With optB88-vdW//rev-vdW-DF2, we obtain for scission of surface-bound Ni(CH₂CHCH₂)₂ into surface-bound Ni(CH₂CHCH₂) and CH₂CHCH₂ on the Ni/Si termination of NiSi(111) (remark: this method puts whole depositions too far uphill) a reaction energy for separately adsorbed reactants and products of -1.61 eV.